First-principles data

SCAN gives LuWF$_6$ (space group Fm-3m) a density of states within about 0.2 eV of the Fermi energy of 1.554 states/eV per atom.